Ru₂Pt in Immm, #71, (0 0 1) face, 4.1 Å film by PBEsol => average nearest-neighbour interatomic distance 2.523 angstrom, slab thickness d between the centres of the outermost atoms 2.469 angstrom, minimum distance between any two atoms 2.469 angstrom
CuIr3 in Pm-3m by PET-OMat-S (machine-learned potential) => Hill-averaged shear modulus GH 78.70 GPa, polycrystalline Young's modulus (Hill) 214.2 GPa, maximum zone-centre vibrational frequency of the computational cell 189.6 1/cm, enthalpy of mixing ΔH_mix with respect to pure Fm-3m iridium and Fm-3m copper 226.9 meV/atom, ν (Hill average) 0.361, longitudinal sound velocity vl (polycrystalline) 4.380 km/s
wurtzite AlSb in P6₃mc, #186, (11-20) face, 8.8 Å film by PBE+D3(BJ) (remark: doubtful: it includes the strain energy of another functional's geometry) => γ_surf 0.7 J/m²
ordered Na₀.₇₅Li₀.₂₅H in Pm-3m, #221 by PBEsol (remark: doubtful: the cell and its end members may not have kept one structure) => energy of mixing ΔE_mix (reference states: NaH and LiH, both in space group Fm-3m) 39.96 meV/atom
Sn₃PbSSe₂Te in Pmmm, #47 by PET-OMat-S (machine-learned potential) => volume 29 Å³ per atom
diamond-cubic Ge in Fd-3m, #227, (1 1 1) face, 13.1 Å film, hydrogen-capped by LDA => CBM depth below vacuum 3.4 eV
t-BaSnF₄, free-standing 2D crystal, 1 layer by PBE+D3(BJ) => energy of cleavage 0.3 J/m²
Ba₂LaCu₂TaO₈ in P4/mmm, #123, neutral Ta on the Cu site (Ta(Cu)), 28-atom cell, from the pure elements by PBE (remark: doubtful: it includes the strain energy of another functional's geometry) => defect formation energy -4.0 eV